Computed values

With PBEsol on HSE06 geometries, we obtain for Co_In in bixbyite In₂O₃ (Ia3̄) (charge -1, spin 3/2, on the In site with 6 O at a mean 2.19 Å, about C2 symmetry, nucleus: O with 3 In at 2.11 to 2.16 Å and 1 Co at 2.24 Å, 2.24 Å from the atom with the most spin, mean of 2 alike) an a_iso(¹⁷O) of -8.35 MHz, an anisotropic ¹⁷O hyperfine coupling constant b (A∥ = a + 2b) of -3.60 MHz, a ¹⁷O quadrupolar coupling constant CQ of 2.07 MHz and a N↑ − N↓ in the atom's Voronoi cell of 0.057 electrons.
With HSE06 on r2SCAN geometries, we obtain for an O atom (neighbours Ga at 1.83 Å (which has 4 O), Ga at 1.88 Å (4 O), Ga at 2.02 Å (4 O); H at 2.23 Å; 2.1 Å from the defect) at an O vacancy holding one H (charge +1; as H on metal; the missing O was bonded to 3 Ga; nearest metals Ga at 1.7 Å, Ga at 1.9 Å, Ga at 2.3 Å, Ga at 3.0 Å and Ga at 3.7 Å) in Ga₂O₃ with an amorphous structure (remark: such values missed their lab check; a learned potential made the glass) a ¹⁷O quadrupole coupling constant (C_Q) of 5.36 MHz and an EFG tensor asymmetry of 0.37.
With hybrid DFT (HSE06), we obtain for the F_O defect in a-In-Ga-O (In/Ga = 1/2) (first shell of the O site before the defect is introduced: Ga at 1.82 Å, In at 2.10 and 2.21 Å) (remark: a learned potential made the glass; not checked against measurements; one site in one model) a Fermi level, counted upwards from the conduction band minimum, at which the ion takes two electrons and parts into a neutral O vacancy and a distant ion (charge +1) of 0.42 eV.
Calculations on an O vacancy holding one H (charge 0; as H on metal; the missing O was bonded to 1 Ga and 2 Zn; nearest metals Ga at 1.7 Å, Zn at 2.8 Å, Zn at 2.8 Å, In at 3.0 Å and In at 3.6 Å) in low-density amorphous InGaZnO₄ (4.75 g/cm³) with HSE06 on r2SCAN geometries (remark: not checked against measurements; a learned potential made the glass; this form is never the stable one in HSE06) yield a root-mean-square width of the entire electron spin resonance spectrum arising from indium, gallium and hydrogen hyperfine interactions of 722.1 mT, an rms EPR linewidth ΔB_rms (whole pattern, In, Ga and H hyperfine structure, top-contributing nucleus left out) of 3.7 mT and a spin PR (fraction of the ~170-atom supercell) of 0.016.
Calculations on the band of the Si-O stretch of OH bonded to Hf and Si (one mode per cell) at the reacting site after the step Hf-O-H* + ZrCl4 → Hf-O-ZrCl3* + HCl (earlier: HfCl4 binds at O-H and loses Cl as HCl, then H2O replaces the grafted group's Cl with OH, releasing HCl (three times)) on SiO₂(101) (α-cristobalite, 4.9 single silanols/nm²) (lateral cell size 1.6 nm²) with rev-vdW-DF2 (remark: such values missed their lab check in r2SCAN+rVV10; the product may have lower forms; less sure, as it couples to atoms that were held) yield a ν̃_harm of 787 cm^-1.
With PBEsol at r2SCAN's lattice, we obtain for N_O–Sr_La in A-type La₂O₃ (charge +3, at a 4-fold site of O, C1 but nearly Cs symmetry, local vibrational mode: the 2nd highest of 3, an asymmetric O-N-O stretch) (remark: its lab check passed, but had no case like this) a ν_harm of 911 cm^-1.
Calculations on substitutional carbon (C_O) near the interface in an amorphous Al₂O₃-on-InGaZn₄O₇ stack, both layers amorphous (0.3 Å deep in a-Al₂O₃, measured from interface 1) with DFT (r2SCAN) (remark: one site in one model; includes a wider rearrangement of the stack; the same calculation in HSE06 missed its lab check) yield a trap energy ET − EV for the +4/+2 transition, with respect to the a-InGaZn₄O₇ valence band of 1.11 eV.
With HISS, we obtain for substitutional Sn on an Ga site with added H near the amorphous Al₂O₃/amorphous InGaZnO₄ interface (2.5 Å deep in a-InGaZnO₄, measured from interface 2) (remark: one site in one model; a metastable level in HSE06; includes a wider rearrangement of the stack; the same calculation in HSE06 missed its lab check) a trap energy ET − EV for the +1/0 transition, with respect to the a-InGaZnO₄ valence band of 2.34 eV.